{"formula": "PdGaGeIrTe₂", "sg": "P2₁/c", "xc": "r2SCAN+rVV10", "E_form [eV per atom]": -0.45}
{"formula": "In₂TeSe", "sg": "R3m", "xc": "r2SCAN", "E_form [eV per atom]": -0.56}
{"formula": "FeNi₃", "sg": "P6₃/mmc", "xc": "r2SCAN", "E_form [eV per atom]": -0.11}
{"formula": "Cs3Pb4CuF12", "sg": "P2/m", "xc": "PBE0", "E_form [eV per atom]": -2.40}
{"formula": "W2P", "sg": "P21/m", "xc": "r2SCAN", "E_form [eV per atom]": -0.23}
{"formula": "NaLa7Ni8O16(O2)8", "sg": "P-1", "xc": "r2SCAN+U", "E_form [eV per atom]": -1.72}
{"formula": "MnAs₃", "sg": "Im3̄", "xc": "r2SCAN", "E_form [eV per atom]": -0.16}
{"formula": "Si₄₀C₃₉", "sg": "I4̄", "xc": "HSE06", "E_form [eV per atom]": -0.22}